Computed values

one Nb atom on free-standing monolayer h-BN with a Stone-Wales defect, where it lands from above, in a periodic sheet of 72 atoms by HSE06+rVV10 on r²SCAN+rVV10 geometries (remark: the atom heals the defect) -> highest occupied level relative to vacuum on the atom side -3.81 eV, lowest unoccupied molecular orbital (LUMO) energy with respect to the vacuum on the atom's side of the sheet -2.28 eV
β-Si3N4(0001) surface with 6.0 NH2/nm² and 6.0 NH/nm², reaction N-H* + SnMe4 → N-SnMe3* + CH4 (first ligand exchange), 1.50 nm² cell by HSE06-D3(BJ)//r²SCAN+rVV10 with a ωB97M-V cluster correction (remark: r2SCAN+rVV10 missed its lab check on barriers) -> Ea (from the adsorbed state) 2.02 eV, ETS relative to the separated reactants 1.48 eV, reverse energy barrier from the product state before desorption 2.40 eV, overall energy barrier including desorption (largest rise from any state to a subsequent one) 2.02 eV